## CoSi2 on InAlP2(110)
r2SCAN with HSE06 band edges results
remark: this method failed a lab check: a barrier's change between two contacts on one III–V crystal; this method failed a lab check: a barrier's change between two nitrides or other such compounds on Si or Ge
Ec − EF at the interface: 1.36 eV
EF − Ev at the interface: 0.875 eV

## HfTe3(001)/MgCl2(0001) stack
r2SCAN+rVV10 results
remark: this method failed a lab check: work of separation
work of separation W_sep: 0.206 J m-2

## monolayer PbI2 stacked on monolayer Sb2Te3
r2SCAN+rVV10 results
interlayer adhesion energy: 10.7 meV Å⁻²
interlayer distance: 3.73 Å
dipole-induced potential step at the interface: -0.0599 eV

## interface between V3W and ZrO2
r2SCAN with HSE06 band edges results
remark: a learned potential made the glass; doubtful
EF − Ev at the interface: 3.98 eV